First-principles data

[HSE06] monoclinic zirconium(IV) oxide (space group P2₁/c, #14), Ba_Zr, charge -1, spin 1/2, about C1 symmetry, nucleus: Zr with 7 O at 1.99 to 2.36 Å, 2.29 Å from the atom with the most spin (remark: this charge is never the stable one; the isotropic part is numerically unsure by about 3 MHz; the isotropic part lacks core polarization): ⁹¹Zr isotropic hyperfine coupling constant = 12.9 MHz